Relaxed structures from a DFT study of a free-standing (100) film of 8 cation layers cut from tetragonal (P42/nmc) Hf0.5Zr0.5O2; indexed on a 3.6 × 3.6 × 5.2 Å cell, Hf and Zr in alternate planes, in-plane lattice relaxed, with areas as cut, bare

They can include metastable forms, forms that only their symmetry keeps from distorting, and reference structures, such as a clean host or a free molecule. Many lattices were held, and may come from another functional. Learned potentials proposed many of the starting structures, and made any amorphous part.

A film (8 Hf, 32 O and 8 Zr atoms), relaxed in r2SCAN+rVV10 with the lattice free:
48
Lattice="5.19 -0.0256 0 -0.034 6.7069 0 0 0 28.8" pbc="T T F"
O 3.516 1.552 7.025
O 1.429 4.937 7.525
O 3.907 4.976 7.679
Zr 2.735 3.184 7.881
Hf 2.663 6.648 7.918
O 1.284 1.612 8.016
Zr 0.121 4.934 9.154
O 4.143 3.019 9.401
O 4.15 0.126 9.487
O 1.535 6.412 9.68
Hf 0.501 1.63 9.849
O 1.592 3.506 9.781
O 4.49 4.836 11.223
O 1.989 1.544 11.257
Zr 3.154 6.635 11.405
Hf 2.966 3.315 11.554
O 4.502 1.761 11.66
O 1.979 5.091 11.929
O 1.475 3.077 13.218
Hf 0.384 5.034 13.191
O 4.149 6.497 13.205
O 4.022 3.51 13.524
O 1.455 0.184 13.681
Zr 5.164 1.59 13.704
Zr 2.572 3.407 15.097
O 1.09 4.84 15.119
O 3.713 1.488 15.276
Hf 2.159 -0.01 15.61
O 1.07 1.947 15.582
O 3.552 5.208 15.595
O 0.53 6.641 16.872
O 3.231 3.238 17.141
Hf 4.767 1.685 17.247
Zr 4.544 5.072 17.397
O 0.554 3.482 17.543
O 3.243 0.163 17.577
O 0.951 1.519 19.02
Hf 2.041 3.395 18.952
O 0.974 5.32 19.121
O 3.582 4.874 19.315
O 3.59 1.98 19.4
Zr 2.422 0.091 19.647
O 1.259 3.412 20.785
Zr 4.999 1.815 20.92
Hf 5.036 5.058 20.883
O 3.826 0.023 21.122
O 1.115 0.088 21.276
O 4.217 3.447 21.775
